Simulation summary

The reaction O-H* + Ru(acac)3 → O-Ru(acac)2* + Hacac (Ru(acac)3 = tris(acetylacetonato)ruthenium) at a full inhibitor layer of (dimethylamino)trimethylsilane (bound by SiMe3(NMe2) + H* → SiC3H9* + C2H7N; 2.8 per nm²) on a-SiO2 (4.1 OH/nm²) (surface cell area 1.45 nm²) was studied in rev-vdW-DF2//r2SCAN+rVV10 (remark: not checked against measurements; from a constrained structure, not a true saddle; one patch of a glass that a learned potential made; the slab has a lower form), where its apparent activation energy relative to the separated reactants equals 3.26 eV.
The reaction [C6H6N]* + HfCp2Cl2 → Cl* + [C6H6N]Hf(C5H5)2Cl* (HfCp2Cl2 = dichlorobis(cyclopentadienyl)hafnium) at a full inhibitor layer of aniline (bound by aniline → C6H6N* + ½ H2; 1.9 per nm²) on clean Ru(0001) surface (surface cell area 1.57 nm²) was studied in optB88-vdW//r2SCAN+rVV10 (remark: not checked against measurements), where its apparent activation energy relative to the separated reactants equals -0.71 eV, its reaction barrier from the adsorbed state equals 0.34 eV and its ΔE_rxn (separated reactants → adsorbed products) equals -1.32 eV.
The reaction Hf(NMe2)4 → Hf(NMe2)3* + NMe2* (Hf(NMe2)4 = tetrakis(dimethylamido)hafnium) at a full inhibitor layer of butylphosphonic acid (bound by BuPO3H2 → PC4H10O3* + ½ H2; 5.4 per nm²), less one molecule per cell, on clean W(110) surface (surface cell area 1.48 nm²) was studied in rev-vdW-DF2//r2SCAN+rVV10 (remark: not checked against measurements; from a constrained structure, not a true saddle; the inhibitors move aside, over an unknown barrier; the reference layer relaxed to a lower form), where its apparent activation energy relative to the separated reactants equals 8.14 eV, its reaction barrier from the adsorbed state equals 8.74 eV and its ΔETS = ETS(with inhibitor) − ETS(without inhibitor), best site on each surface equals 11.14 eV.
The reaction O-H* + SiCl4 → O-SiCl3* + HCl on a-Al2O3 (7.2 OH/nm²) (surface cell area 1.11 nm²) was studied in ωB97M-V//r2SCAN+rVV10 (remark: r2SCAN+rVV10 missed its lab check on barriers; a higher saddle may lie on the way; one patch of a glass that a learned potential made; other bonds change too; the slab has a lower form), where its apparent activation energy relative to the separated reactants equals -0.77 eV.
Within ωB97M-V//r2SCAN+rVV10, the reaction N-H* + Ru(tmm)(CO)3 → N-Ru(CO)3(tmm·H)* (Ru(tmm)(CO)3 = tricarbonyl(trimethylenemethane)ruthenium) at a full inhibitor layer of 2,2,6,6-tetramethyl-3,5-heptanedione (enol) (bound by Hthd + NH2* → C11H19O2* + NH3; 1.7 per nm²) on amorphous Si3N4 surface with 4.3 NH2 nm⁻² and 4.3 NH nm⁻² (surface cell area 1.16 nm²) (remark: not checked against measurements; from a constrained structure, not a true saddle; its edge-sharing tetrahedra may be unusually reactive; one patch of a glass that a learned potential made; the slab has a lower form) is found to have an apparent activation energy relative to the separated reactants of 3.73 eV, a reaction barrier from the adsorbed state of 4.32 eV and a ΔETS = ETS(with inhibitor) − ETS(without inhibitor), best site on each surface of 3.18 eV.
The reaction N-H* + MoCl5 → N-MoCl4* + HCl on TiN(111), with a full layer of NH in the places of the next N (0.93 nm² cell) was studied in optB88-vdW//r2SCAN+rVV10 (remark: r2SCAN+rVV10 missed its lab check on barriers; a lower path may exist), where its apparent activation energy relative to the separated reactants equals -0.57 eV.